intermetallic V<sub>8</sub>Pt, (101)-oriented film, approx. thickness: 11 Å, orientation: {310} (parent cubic basis), substitution: Ta for outermost V
functional: LDA (VWN)
DOS within ~0.2 eV of E<sub>F</sub>: 1.006 states/eV per atom

intermetallic Hf<sub>2</sub>PdNi<sub>3</sub>Al<sub>2</sub> (P-4m2), Mn incorporated on the Ni sublattice (Mn<sub>Ni</sub>) (site 2 of 3), 1 out of 12
functional: r2SCAN+rVV10
DOS within ~0.4 eV of E<sub>F</sub>: 0.602 states/eV per atom

Ag2HgSiSe3Te (Cm)
functional: r2SCAN+D4
calculated largest energy gap near the Fermi level: 0.296 eV
calculated occupied-unoccupied gap: 0.296 eV

intermetallic Y<sub>4</sub>Ag<sub>2</sub>ZnAl (R-3m)
functional: PET-OMat-S (machine-learned potential)
Voigt–Reuss–Hill shear modulus: 25.58 GPa
polycrystalline Young's modulus (Hill): 67.36 GPa
second-order elastic constant C<sub>11</sub>: 101.9 GPa
second-order elastic constant C<sub>12</sub>: 45.63 GPa
second-order elastic constant C<sub>13</sub>: 36.90 GPa
second-order elastic constant C<sub>33</sub>: 109.2 GPa

TiIrO<sub>4</sub> (titanium iridium oxide) (I4<sub>1</sub>md)
functional: HSE06
remark: doubtful: it includes the strain energy of another functional's geometry
enthalpy of formation: -1.90 eV atom⁻¹

Al<sub>5</sub>Si (aluminum silicide) (P-62m), (10-10) slab, 8.4 Å thick layer
functional: HSE12s
calculated E<sub>g</sub>: 0.00 eV

Ca<sub>2</sub>FeN<sub>2</sub> (calcium iron nitride) (C2/m), (001) slab, 22.5 Å thick layer
functional: PBEsol
remark: not the ground state; doubtful: the gap is so narrow that the bands may be crossed or inverted
calculated E<sub>g</sub>: 0.02 eV

intermetallic Y<sub>2</sub>Rh<sub>2</sub>Zn (C2/c)
functional: HSE12s
DOS within ~0.2 eV of E<sub>F</sub>: 0.434 states/eV per atom